Calculated properties

- beta-BaZn2As2 (space group I4/mmm): DFT-r2SCAN interband absorption edge 0.62 eV, total solar absorptance of an opaque surface 63 %, VLT (10 nm film) 40 %, bandwidth of hyperbolic dispersion 0.00 eV, average interband ε₂ between 800 and 2500 nm 1.4
- LuPu2O4 (space group Fd-3m): r²SCAN+U interband absorption edge 0.54 eV, total solar absorptance of an opaque surface 78 %, VLT (10 nm film) 71 %, average interband ε₂ between 800 and 2500 nm 4.4
- Ca₂CuZn₂Sb₃ (space group No. 194): r²SCAN+rVV10 interband absorption edge 1.44 eV, total solar absorptance of an opaque surface 57 %, VLT (10 nm film) 19 %, bandwidth of hyperbolic dispersion 0.00 eV, average interband ε₂ between 800 and 2500 nm 0.44
- Sr3Zn2As4 (space group C2/m): r²SCAN+rVV10 interband absorption edge 1.00 eV, total solar absorptance of an opaque surface 68 %, VLT (10 nm film) 48 %, bandwidth of hyperbolic dispersion 0.11 eV, average interband ε₂ between 800 and 2500 nm 1.1
- VMnFeSi (space group No. 216): DFT-r2SCAN interband absorption edge 0.86 eV, total solar absorptance of an opaque surface 40 %, VLT (10 nm film) 7 %, average interband ε₂ between 800 and 2500 nm 5.9
- Tl4PbCdO8 (space group R3m): DFT-r2SCAN interband absorption edge 0.34 eV, total solar absorptance of an opaque surface 73 %, VLT (10 nm film) 93 %, bandwidth of hyperbolic dispersion 0.00 eV, average interband ε₂ between 800 and 2500 nm 15
- Sr₂CuAs₂ (space group No. 12): r²SCAN+rVV10 interband absorption edge 0.76 eV, total solar absorptance of an opaque surface 62 %, VLT (10 nm film) 30 %, bandwidth of hyperbolic dispersion 0.00 eV, average interband ε₂ between 800 and 2500 nm 2.1
- Ca₂GaGeAs (space group No. 11): r²SCAN+rVV10 interband absorption edge 0.87 eV, total solar absorptance of an opaque surface 59 %, VLT (10 nm film) 33 %, bandwidth of hyperbolic dispersion 0.00 eV, average interband ε₂ between 800 and 2500 nm 6.1
- Ba₃WN₃ (space group No. 176): r²SCAN+rVV10 interband absorption edge 0.53 eV, total solar absorptance of an opaque surface 77 %, VLT (10 nm film) 71 %, bandwidth of hyperbolic dispersion 0.29 eV, average interband ε₂ between 800 and 2500 nm 4.2
- CuAsTeO₆ (space group No. 163): r²SCAN+U interband absorption edge 0.79 eV, total solar absorptance of an opaque surface 85 %, VLT (10 nm film) 81 %, bandwidth of hyperbolic dispersion 0.00 eV, average interband ε₂ between 800 and 2500 nm 1.3
- Na6CdGe2 (space group C2/m): DFT-r2SCAN interband absorption edge 0.44 eV, −ε′/ε″ (633 nm) 0.02, total solar absorptance of an opaque surface 52 %, VLT (10 nm film) 31 %, bandwidth of hyperbolic dispersion 0.00 eV, average interband ε₂ between 800 and 2500 nm 13
- TcTeS (space group No. 216): DFT-r2SCAN interband absorption edge 0.30 eV, total solar absorptance of an opaque surface 55 %, VLT (10 nm film) 30 %, average interband ε₂ between 800 and 2500 nm 9.3